formula & space group & system & method & electron affinity [eV] \\
\hline
Ba$_2$AuO$_2$I & R$\bar{3}$m & (11$\bar{2}$0) surface plane, 8.7 Å thick & PBEsol & 1.59 \\